Q: What does r2SCAN ΔSCF on r2SCAN+rVV10 geometries give for a surface N atom (bonded to H and 2 Si; 0.2 Å below the surface's top heavy atom; one of 9 alike) of β-Si3N4(0001) with 6.0 Si-H and 6.0 NH per nm² (remark: its lab check passed, but had no case like this)?
A: The core-level N 1s binding energy (from the vacuum level, calibrated to one measured line) is 402.17 eV, the core-level N 1s binding-energy shift (relative to the substrate's own line) is 0.68 eV, the initial-state part of the N 1s shift (relative to the substrate's own line) is 0.28 eV and the final-state (screening) part of the N 1s shift (relative to the substrate's own line) is 0.40 eV.

Q: What does r2SCAN+rVV10 give for wurtzite AlN with Er on 50% of the cation sites (stress-free, one quasi-random Al24Er24N48 cell, lowest unconstrained path found for polarization reversal in 48 formula units) (remark: 4f levels left out)?
A: The volume per cation site (at the transition state) is 27.15 Å³, the c/a ratio (at the transition state) is 1.431 and the calculated band gap (at the transition state) is 2.47 eV.

Q: What does HSE06 hybrid DFT give for vacancy-compensated Eu-doped Pca2₁ Hf₀.₅Zr₀.₅O₂, Eu on 6.25% of cation sites and vacancies on 1.56% of O sites (fully relaxed Hf₁₅Zr₁₅Eu₂O₆₃ supercell, one special quasi-random structure) (remark: not checked against measurements; 4f levels left out)?
A: The calculated band gap (counting any defect levels) is 4.94 eV.

Task: estimate the r2SCAN + T-matrix and Boltzmann transport result for Gd on Al's site in wurtzite AlN (space group P63mc) (neutral, averaged over directions) (remark: this method missed its lab check).
Answer: lattice thermal conductivity at 300 K (1e17 defects/cm³) 340 W/(m K), lattice thermal conductivity at 300 K (1e18 defects/cm³) 317 W/(m K), lattice thermal conductivity at 300 K (1e19 defects/cm³) 245 W/(m K), lattice thermal conductivity at 300 K (1e20 defects/cm³) 113 W/(m K) and lattice thermal conductivity at 300 K (1e21 defects/cm³) 29.7 W/(m K)

Task: estimate the ωB97M(2)//PBE0-D3(BJ) result for the gas-phase reaction W(OiPr)6 → W(OiPr)5 + OiPr (remark: not checked against measurements).
Answer: bond dissociation enthalpy at 298 K 335.9 kJ/mol

Q: What does r2SCAN meta-GGA give for substitutional F on the O site in amorphous In-Zn-O (In:Zn = 1:1) (O site, original bond lengths 1.93 Å (Zn) and 2.11, 2.13, 2.62 Å (In)) (remark: a learned potential made the glass; not checked against measurements; one site in one model; in a larger cell the conduction band may take its electrons)?
A: The transition level below conduction band (+1/-1) is -1.58 eV.

Q: What does PBEsol ΔSCF on r2SCAN+rVV10 geometries give for a C atom (bonded to H, C and N; one of 2 alike) of intact adsorbed imidazole on amorphous SiO₂ with 4.1 F atoms/nm² (at a coverage of 0.69/nm²) (remark: its lab check passed, but had no case like this; one small patch, and a learned potential made the glass; the surface is metastable, as it has a lower form)?
A: The core-level C 1s binding energy (from the vacuum level of the adsorbate-free surface, calibrated to one measured line) is 292.16 eV.

Q: What does transition-state theory on r2SCAN+rVV10 give for the reaction Si-H* + MoO2Cl2 → Si-MoO2Cl* + HCl (ligand exchange on a hydrogen-ended surface) on Si(110):H with one H bonded to each outermost Si (slab model with a 1.25 nm² lateral cell) (remark: not checked against measurements)?
A: The log10 of the rate of crossing the barrier in s⁻¹ (from the gas at 1 Torr, per free site, 100 °C) is -19.0, the log10 of the rate of crossing the barrier in s⁻¹ (from the gas at 1 Torr, per free site, 200 °C) is -14.7, the log10 of the rate of crossing the barrier in s⁻¹ (from the gas at 1 Torr, per free site, 300 °C) is -12.0, the log10 of the rate of crossing the barrier in s⁻¹ (from the gas at 1 Torr, per free site, 400 °C) is -10.0, the log10 of the rate constant of crossing the barrier in s⁻¹ (from the adsorbed state, 100 °C) is -11.2 and the log10 of the rate constant of crossing the barrier in s⁻¹ (from the adsorbed state, 200 °C) is -6.2.